Calculated properties

Compound  Symmetry  System  Theory  Remark  Result
hexagonal La2O3  P-3m1  Sc on La's site, charge +1, spin 1/2, about Cs symmetry, nucleus: La with 7 O at 2.33 to 2.71 Å, 5.25 Å from the atom with the most spin, mean of 2 alike  r2SCAN on HSE06 geometries  -  net spin on the atom (in its Voronoi cell) 0.000 electrons
cubic AlSb  F-43m  substitutional Au on the Al site at the Al-core 90° Shockley partial, Burgers vector 1/6⟨112⟩, line along ⟨110⟩, glide plane (111), core structure: glide set, with the double-period reconstruction, one defect per 17.5 Å of line  dielectric-dependent r2SCAN hybrid on r2SCAN geometries  the same calculation in r2SCAN missed its lab check in Si  binding energy to the dislocation (positive if they attract, Fermi level at mid-gap, charge 0 at the core and -2 in the bulk) 1.09 eV
NbAl3  I4/mmm  Ir on Al's site, the lowest of the inequivalent sites, rich limits set by the pure elements or spontaneous vacancies, ignoring other compounds  r2SCAN  not checked against measurements  solution energy (Nb-rich, Ir from bulk Ir) -0.39 eV; solution energy (Al-rich, Ir from bulk Ir) 0.25 eV
tetragonal O2Sn  P42/mnm  rutile structure, uniaxial tensile stress along [110]  r2SCAN  this method missed its lab check; in r2SCAN an instability sets in before the peak  ideal tensile strength (first peak of the true stress) 26.6 GPa; ratio of the ideal strength to the Young's modulus 0.074
TeZn  -  Ge-for-Te substitution (GeTe), defects of charge -2 at 1 × 10²⁰ cm⁻³, no scattering by free electrons or holes  HSE06 (partly with r2SCAN force constants) + T-matrix and Boltzmann transport  the same calculation in r2SCAN missed its lab check on dopants that give free carriers; the defect's scattering is probably a little low; the change in the bonds probably reaches beyond the atoms calculated  lattice thermal conductivity at 300 K (with only the defect's force-constant change) 14.2 W/(m K)
InSb  -  Bi-for-Sb substitution (BiSb), chemical potentials referenced to the elemental phases  rev-vdW-DF2 with HSE06 band edges  an unsure finite-size correction; not checked against measurements  formation energy with Fermi level in mid gap 0.31 eV; most stable charge with Fermi level in mid gap 0.00 e
trigonal O2Si (11-20) surface  P3121  α-quartz structure, 17.2 Å slab, relaxed in the 1×1 cell, a corrugated cut whose sides interlock by 1.41 Å, with O outermost on both sides  r2SCAN  may depend on the slab's thickness; the slab may have begun to change phase, so it may depend on the thickness; the clean faces are a reconstruction, which may need heat to form; may be a surface state  depth of the highest filled level below the vacuum level (the lower of its 2 distinct values) 7.92 eV; depth of the highest filled level below the vacuum level (the higher of its 2 distinct values) 8.28 eV
a-SiOC (9 at.% C, H-free, Si42C10O64 supercell)  -  reaction Si-O + CH3OH → Si-OCH3 + H-O of one molecule with one Si-O bond, attack on Si bonded to 4 O, cleaving one typical 1.63 Å bond to O that bridges 2 Si at 134°  r2SCAN on r2SCAN+rVV10 geometries  the same calculation in r2SCAN+rVV10 missed its lab check on reaction energies; the glass is a bond-switching model  reaction energy (from the free gas and the empty glass, negative if favourable) 1.18 eV
AsGa  -  O-for-As substitution (OAs), M_tot = 1 μ_B at q = 0, M_tot = 0 μ_B at q = -1  HSE06  one charge is never the lowest (negative U)  mass-weighted displacement ΔQ between the charge states (0/-1) 10.60 amu^½ Å; largest displacement of an atom between the charge states (0/-1) 0.99 Å
Ti diffusion in bulk fcc Cu  -  -  PBEsol  the same calculation in r2SCAN missed its lab check  energy of the substitutional Ti above the most stable state of Ti there 0.00 eV; energy of the pair of substitutional Ti and a vacancy on Cu sites above the most stable state of Ti there 1.23 eV
near-interfacial O_i defect in an a-Al2O3/a-InGaZnO4 stack  -  0.5 Å into the amorphous InGaZnO4 from interface 2, bonded to 1 O + 1 Zn at charge +2, bonded to 1 Al + 2 In + 1 Zn at charge -2, Fermi level at the VBM of amorphous InGaZnO4, against O2 molecules  HISS  one site in one model; includes a wider rearrangement of the stack; not converged with the cell's size; its depth differs with its charge; not checked against measurements  formation energy (charge -2) 4.94 eV
C on Si's site near the interface of SiO2 on 4H-SiC(11-20)  -  0.6 Å into the amorphous SiO2 from interface 2, at a site bonded to 1 C + 3 O  HSE06  one site in one model  net spin moment (charge state +2) 0.00 μB; length of the C atom's shortest bond, to O (charge state +2) 1.284 Å; intrinsic atomic orbital (IAO) charge of the C atom (charge state +2) 0.63 e
C  Fd-3m  As on C's site next to interstitial H, net spin 1 μB at charge +1 and 0 μB at charge 0, in a metastable form at charge 0  r2SCAN  the pair isn't bound at some charges; such values missed their lab check  relaxation energy (charge +1, from the geometry of charge 0) 0.20 eV; Huang Rhys factor (charge +1, from the geometry of charge 0) 2.1; effective phonon energy (charge +1, along the +1/0 configuration coordinate) 97 meV; relaxation energy (charge 0, from the geometry of charge +1) 0.22 eV; Huang Rhys factor (charge 0, from the geometry of charge +1) 2.4; effective phonon energy (charge 0, along the +1/0 configuration coordinate) 92 meV
a-In-Sn-Zn-O (In:Sn:Zn = 1:1:1) containing an H_i defect  -  Fermi energy at EC, chemical potential set by ½H2  HISS  a learned potential made the glass; not checked against measurements; some of its traps are shallow in r2SCAN, and may ionise in a larger cell  standard deviation over sites of the formation energy (charge -1) 0.52 eV
MgO  -  B-for-O substitution (BO), neutral defect with 3 unpaired electrons  PBEsol (partly with r2SCAN force constants) + T-matrix and Boltzmann transport  the same calculation in r2SCAN missed its lab check; leaves out scattering by the defect's spin or reorientation  lattice thermal conductivity at 300 K (1e17 defects/cm³) 54.2 W/(m K); lattice thermal conductivity at 300 K (1e18 defects/cm³) 54.1 W/(m K); lattice thermal conductivity at 300 K (1e19 defects/cm³) 53.1 W/(m K); lattice thermal conductivity at 300 K (1e20 defects/cm³) 45.9 W/(m K); lattice thermal conductivity at 300 K (1e21 defects/cm³) 27.8 W/(m K)
SiH3Cl(ads) → SiH3(ads) + Cl(ads) on Mo3Si(110) (Si termination, Si precoverage 8.9 nm⁻²)  -  periodic surface cell of 1.35 square nanometres  optB88-vdW//rev-vdW-DF2  the same calculation in rev-vdW-DF2 missed its lab check on clean surfaces' barriers; it binds differently on the clean surface  energy of the transition state less that on the clean surface, both relative to the gas 1.26 eV